DFT results

NiTi2O5 in Cmcm, (110) surface plane, top layer 2 O, then O / r²SCAN+U / vertical relaxation of surface oxygen (negative towards the centre of the slab) -0.08 angstrom
Rh2AuSn4 in R-3m, (0001) surface plane, top layer Sn, then Rh / r2SCAN / vertical relaxation of surface tin (negative towards the centre of the slab) -0.13 angstrom
ScTi9N9 in P-1, (-121) surface plane, top layer ScTi9N9, then ScTi9N9 / r2SCAN / vertical relaxation of surface nitrogen (negative towards the centre of the slab) 0.05 angstrom / vertical relaxation of surface scandium (negative towards the centre of the slab) 0.08 angstrom
La4IrPtAu2 in P2/m, (001) surface plane, top layer half a plane of Au, then 2 La / r2SCAN / vertical relaxation of surface gold (negative towards the centre of the slab) -0.02 angstrom
Sr14Al8Ge3 in R-3, (0001) surface plane, top layer half a plane of Sr, then Al / r2SCAN / vertical relaxation of surface strontium (negative towards the centre of the slab) -0.21 angstrom
VRuAs in F-43m, (110) surface plane, top layer VRuAs, then VRuAs / r2SCAN / vertical relaxation of surface vanadium (negative towards the centre of the slab) -0.12 angstrom / vertical relaxation of surface ruthenium (negative towards the centre of the slab) -0.11 angstrom / vertical relaxation of surface arsenic (negative towards the centre of the slab) 0.14 angstrom
Rb3Sc2Cl9 in R-3c, (01-12) surface plane, top layer half a plane of Cl, then Rb / r²SCAN+rVV10 / vertical relaxation of surface chlorine (negative towards the centre of the slab) -0.04 angstrom
alpha-Mg2V2O7 in P21/c, (010) surface, ending in O (out of MgO5) over V, O, MgO4 (out of MgO5) and Mg / r2SCAN / vertical relaxation of surface oxygen (negative towards the centre of the slab) 0.34 angstrom
Os4Al13 in C2/m, (71-2) surface plane, top layer Os4Al13, then Os4Al13 / r2SCAN / vertical relaxation of surface osmium (negative towards the centre of the slab) -0.17 angstrom
Cs3AlGe2O7 in C2/c, (061) surface plane, top layer half a plane of O, then AlO (out of CsAlGe2O2), Cs, CsGe2O (out of CsAlGe2O2), half a plane of O and CsO / r2SCAN / vertical relaxation of surface oxygen (negative towards the centre of the slab) 0.00 angstrom
MgVO3 in Cmcm, (010) surface plane, top layer O, then MgV / r2SCAN / vertical relaxation of surface oxygen (negative towards the centre of the slab) -0.03 angstrom
VW3 in Fm-3m, (111) surface plane, top layer half a plane of V, then W / r2SCAN / vertical relaxation of surface vanadium (negative towards the centre of the slab) -0.31 angstrom
Ni3Mo2O8(SeO3) in P-1, (001) surface plane, top layer O, then 2 O / r²SCAN+U / vertical relaxation of surface oxygen (negative towards the centre of the slab) 0.02 angstrom
U3Si2C2 in I4/mmm, (110) surface plane, top layer U3Si2C2, then U3Si2C2 / r2SCAN / vertical relaxation of surface carbon (negative towards the centre of the slab) -0.13 angstrom / vertical relaxation of surface silicon (negative towards the centre of the slab) 0.10 angstrom / vertical relaxation of surface uranium (negative towards the centre of the slab) -0.10 angstrom
Ag2TeO4 in C2/c, (10-2) surface plane, top layer O, then O, O and 2 O / r2SCAN / vertical relaxation of surface oxygen (negative towards the centre of the slab) 0.03 angstrom
YSc3(BO3)4 in P-1, (1-12) surface plane, top layer 3 O, then O / r2SCAN / vertical relaxation of surface oxygen (negative towards the centre of the slab) -0.12 angstrom
Mg4NiPt3 in I4/mmm, (100) surface plane, top layer Mg4NiPt3, then Mg4NiPt3 / r2SCAN / vertical relaxation of surface magnesium (negative towards the centre of the slab) 0.13 angstrom / vertical relaxation of surface nickel (negative towards the centre of the slab) -0.24 angstrom / vertical relaxation of surface platinum (negative towards the centre of the slab) -0.14 angstrom
chalcopyrite BeGeP2, (110) surface plane, top layer P, then BeGe / r2SCAN / vertical relaxation of surface phosphorus (negative towards the centre of the slab) 0.06 angstrom
MgNiGe in Pnma, (100) surface plane, top layer half a plane of Mg, then Ni, Ge, Ge, Ni, 2 Mg and Ni / r2SCAN / vertical relaxation of surface magnesium (negative towards the centre of the slab) -0.25 angstrom
Cr2GeS4 in Fd-3m, (110) surface, ending in half a plane of Cr over S / r2SCAN / vertical relaxation of surface chromium (negative towards the centre of the slab) -0.57 angstrom
Zr3GaN in Cmcm, (130) surface plane, top layer Ga, then Zr / r2SCAN / vertical relaxation of surface gallium (negative towards the centre of the slab) 0.02 angstrom
AlVO4 in C2/m, (100) surface plane, top layer O, then V / r2SCAN / vertical relaxation of surface oxygen (negative towards the centre of the slab) -0.14 angstrom
La4N2S3 in Pnnm, (101) surface plane, top layer S (out of LaS), then La (out of LaS) and La / r2SCAN / vertical relaxation of surface sulfur (negative towards the centre of the slab) -0.25 angstrom
TbGa in Cmcm, (010) surface plane, top layer Tb, then Ga / r2SCAN / vertical relaxation of surface terbium (negative towards the centre of the slab) -0.11 angstrom
SrPtGe in P2_13, (110) surface plane, top layer Sr, then SrPtGe / r2SCAN / vertical relaxation of surface strontium (negative towards the centre of the slab) -0.36 angstrom
tetragonal MnFeAs, (100) surface plane, top layer half a plane of MnFeAs, then MnFeAs / r2SCAN / vertical relaxation of surface manganese (negative towards the centre of the slab) -0.43 angstrom / vertical relaxation of surface iron (negative towards the centre of the slab) -0.47 angstrom / vertical relaxation of surface arsenic (negative towards the centre of the slab) 0.02 angstrom
trigonal Se, (10-10) surface plane, top layer Se, then Se and Se / r²SCAN+rVV10 / vertical relaxation of surface selenium (negative towards the centre of the slab) -0.01 angstrom
HgF2 in Fm-3m, (331) surface, ending in F over Hg / r2SCAN / vertical relaxation of surface fluorine (negative towards the centre of the slab) -0.02 angstrom
Ge3O4 in Pbam, (010) surface plane, top layer Ge, then O and O / r2SCAN / vertical relaxation of surface germanium (negative towards the centre of the slab) -0.20 angstrom
Li2CuO2 in Immm, (101) surface, ending in half a plane of Cu over Li / r2SCAN / vertical relaxation of surface copper (negative towards the centre of the slab) -0.59 angstrom
KNbPdTe3 in P2_1/m, (100) surface plane, top layer K, then Te / r²SCAN+rVV10 / vertical relaxation of surface potassium (negative towards the centre of the slab) -0.41 angstrom
CaPtP in Pmc2_1, (010) surface plane, top layer P, then Ca / r2SCAN / vertical relaxation of surface phosphorus (negative towards the centre of the slab) 0.01 angstrom